Within HSE06+D3, ZrHf3S8 (space group R-3m, #166) is found to have an effective mass of electrons of 0.48 m_0.